| Formula | Space group | Case | Method | Remark | Isotropic ²⁹Si hyperfine coupling a [MHz] | Axial ²⁹Si hyperfine coupling b (A∥ = a + 2b) [MHz] |
|---|---|---|---|---|---|---|
| HfSiO4 | I41/amd | Sc on Hf's site, charge 0, spin 1/2, about C1 symmetry, nucleus: Si with 4 O at 1.59 to 1.67 Å, 1.67 Å from the atom with the most spin | hybrid DFT (HSE06) | a lower, rearranged state exists; the isotropic part lacks core polarization | 24.6 | -0.74 |
| 4H-silicon carbide | - | phosphorus-for-silicon substitution next to a vanadium-for-silicon substitution, 4H polytype, charge +1, spin 1/2, on the quasi-cubic site of Si and the quasi-cubic site of Si, about C1 symmetry, nucleus: Si with 4 C at 1.88 to 1.89 Å, 3.06 Å from the atom with the most spin | r²SCAN on HSE06 geometries | the isotropic part lacks core polarization | -35.5 | -1.85 |
| wurtzite aluminum nitride | - | silicon-for-aluminum substitution next to a nitrogen-site vacancy, charge +1, spin 1/2, about Cs symmetry, nucleus: Si with 3 N at 1.79 to 1.80 Å, part of the defect and with the most spin | hybrid DFT (HSE06) | the isotropic part lacks core polarization | -684 | -39.7 |
| diamond cubic Si | Fd-3m | S on Si's site next to interstitial Ni, charge +1, spin 1/2, about C1 symmetry, nucleus: Si with 1 Ni at 2.28 Å and 3 Si at 2.31 to 2.34 Å, 2.28 Å from the atom with the most spin | PBEsol on HSE06 geometries | the isotropic part lacks core polarization | -14.1 | -12.5 |
| cubic yttrium oxide | - | nitrogen-for-oxygen substitution next to a silicon-for-yttrium substitution, charge +3, spin 1/2, on the Y site with 6 O at a mean 2.28 Å, about C1 symmetry, nucleus: Si with 3 O at 1.64 to 1.66 Å and 1 N at 1.81 Å, part of the defect, 1.81 Å from the atom with the most spin | hybrid DFT (HSE06) | the isotropic part lacks core polarization | 27.2 | 0.41 |
| beta-Si3N4 | P63/m | Nb on Si's site, charge 0, spin 1/2, about Cs symmetry, nucleus: Si with 4 N at 1.71 to 1.76 Å, 3.0 Å from the atom with the most spin, mean of 2 alike | DD-PBE0 on HSE06 geometries | the isotropic part lacks core polarization | -16.4 | 0.50 |
| quartz (silica) | #154 | germanium-for-silicon substitution next to a sulfur-for-oxygen substitution, charge -1, spin 1/2, about C1 symmetry, nucleus: Si with 4 O at 1.58 to 1.63 Å, 3.22 Å from the atom with the most spin | DD-PBE0 on HSE06 geometries | a lower, rearranged state exists; the isotropic part lacks core polarization | -14.2 | -0.81 |
| zircon-type ZrSiO4 | - | phosphorus-for-silicon substitution next to a phosphorus-for-silicon substitution, charge +1, spin 1/2, about Cs symmetry, nucleus: Si with 4 O at 1.61 to 1.63 Å, 3.65 Å from the atom with the most spin, mean of 2 alike | PBEsol on HSE06 geometries | this charge is never the stable one; the isotropic part lacks core polarization | -0.52 | -0.58 |
| sinoite (disilicon dinitride oxide) | - | carbon-for-nitrogen substitution next to a phosphorus-for-silicon substitution, charge +1, spin 1/2, about C1 symmetry, nucleus: Si with 1 O at 1.62 Å, 2 N at 1.71 to 1.72 Å and 1 C at 1.83 Å, 1.83 Å from the atom with the most spin, mean of 2 alike | PBEsol on HSE06 geometries | the isotropic part lacks core polarization | 27.2 | 0.60 |
| zinc-blende SiGe | F-43m | B on Si's site next to interstitial F, an ordered alloy, charge -1, spin 1/2, about C3v symmetry, nucleus: Si with 4 Ge at 2.36 to 2.40 Å, 2.36 Å from the atom with the most spin, mean of 3 alike | PBEsol on HSE06 geometries | this charge is never the stable one; probably depends on the cell's size; the isotropic part lacks core polarization | -60.6 | -1.90 |
| BN | F-43m | Si on B's site next to a vacancy of N, charge +1, spin 1/2, about Cs symmetry, nucleus: Si with 3 N at 1.76 to 1.81 Å, part of the defect, 2.27 Å from the atom with the most spin | r²SCAN on HSE06 geometries | the isotropic part lacks core polarization | 60.8 | -21.8 |